Mg-Pd-Pt compound MgPdPt₂ (P4/mmm, No. 123)
functional: r2SCAN
worst-axis resistivity scaling figure of merit ρ0 × λ: 6.68 ×10⁻¹⁶ Ω m²

Ca3AuIn3Sn2 (P-62m)
functional: r2SCAN
worst-axis resistivity scaling figure of merit ρ0 × λ: 44.6 ×10⁻¹⁶ Ω m²

Mg-Au-In compound Mg₄AuIn₂ (I4/mmm, No. 139)
functional: r2SCAN
worst-axis resistivity scaling figure of merit ρ0 × λ: 19.5 ×10⁻¹⁶ Ω m²

La-Au-Al compound La₂AuAl₂ (C2/m, No. 12)
functional: r2SCAN
worst-axis resistivity scaling figure of merit ρ0 × λ: 31.5 ×10⁻¹⁶ Ω m²

LaMgZn11 (C2/m)
functional: r2SCAN
worst-axis resistivity scaling figure of merit ρ0 × λ: 22.5 ×10⁻¹⁶ Ω m²

Ba2Mg4AgIn3 (P-4m2)
functional: r2SCAN
worst-axis resistivity scaling figure of merit ρ0 × λ: 41.9 ×10⁻¹⁶ Ω m²

Sr-Ca-Ni compound Sr₂Ca₅Ni₂ (Cmce, No. 64)
functional: r2SCAN
worst-axis resistivity scaling figure of merit ρ0 × λ: 82.4 ×10⁻¹⁶ Ω m²

UFe8Al4 (I4/mmm)
functional: r2SCAN
worst-axis resistivity scaling figure of merit ρ0 × λ: 19.4 ×10⁻¹⁶ Ω m²
transport spin polarization Pt: 52 %

strontium gold aluminum silicide SrAu₄Al₈Si (I4/mmm, No. 139)
functional: r2SCAN
worst-axis resistivity scaling figure of merit ρ0 × λ: 55.2 ×10⁻¹⁶ Ω m²

Pa-Tc-Ga compound PaTc₂Ga (P4/mmm, No. 123)
functional: r2SCAN
worst-axis resistivity scaling figure of merit ρ0 × λ: 7.58 ×10⁻¹⁶ Ω m²

La-Ir compound La₄Ir₃ (C2/m, No. 12)
functional: r2SCAN
worst-axis resistivity scaling figure of merit ρ0 × λ: 21.9 ×10⁻¹⁶ Ω m²

V-W-Al compound V₂W₃Al (C2/m, No. 12)
functional: r2SCAN
worst-axis resistivity scaling figure of merit ρ0 × λ: 22.6 ×10⁻¹⁶ Ω m²

NiPt (Pmmn)
functional: r2SCAN
worst-axis resistivity scaling figure of merit ρ0 × λ: 6.92 ×10⁻¹⁶ Ω m²
transport spin polarization Pt: 16 %

Zr-Rh-Ir compound ZrRhIr (P6₃/mmc, No. 194)
functional: r2SCAN
worst-axis resistivity scaling figure of merit ρ0 × λ: 16.9 ×10⁻¹⁶ Ω m²

Y12Mn5C15 (P-62m)
functional: r2SCAN
worst-axis resistivity scaling figure of merit ρ0 × λ: 73.7 ×10⁻¹⁶ Ω m²
transport spin polarization Pt: -29 %

Hf-Ir-Pt compound HfIr₂Pt (P4/mmm, No. 123)
functional: r2SCAN
worst-axis resistivity scaling figure of merit ρ0 × λ: 13.5 ×10⁻¹⁶ Ω m²

Ta3Nb4W (P4/mmm)
functional: r2SCAN
worst-axis resistivity scaling figure of merit ρ0 × λ: 5.16 ×10⁻¹⁶ Ω m²

Pd15AgSn4 (P4/mmm)
functional: r2SCAN
worst-axis resistivity scaling figure of merit ρ0 × λ: 34.3 ×10⁻¹⁶ Ω m²

Sc-Zr-Al compound ScZrAl₂ (Pmmm, No. 47)
functional: r2SCAN
worst-axis resistivity scaling figure of merit ρ0 × λ: 16.9 ×10⁻¹⁶ Ω m²

Ti-Ag-Sn compound Ti₆AgSn (P6̄m2, No. 187)
functional: r2SCAN
worst-axis resistivity scaling figure of merit ρ0 × λ: 45.7 ×10⁻¹⁶ Ω m²

Mg-Nb-Ga compound Mg₂NbGa₄ (I4/mmm, No. 139)
functional: r2SCAN
worst-axis resistivity scaling figure of merit ρ0 × λ: 16.8 ×10⁻¹⁶ Ω m²

uranium ruthenium boride URuB₄ (Cmmm, No. 65)
functional: r2SCAN
worst-axis resistivity scaling figure of merit ρ0 × λ: 26.7 ×10⁻¹⁶ Ω m²

Y-Ga compound YGa (Cmcm, No. 63)
functional: r2SCAN
worst-axis resistivity scaling figure of merit ρ0 × λ: 31.3 ×10⁻¹⁶ Ω m²
transport spin polarization Pt: 38 %

Cr-Ni-Rh compound Cr₂NiRh₆ (Fmmm, No. 69)
functional: r2SCAN
worst-axis resistivity scaling figure of merit ρ0 × λ: 9.77 ×10⁻¹⁶ Ω m²
transport spin polarization Pt: 3 %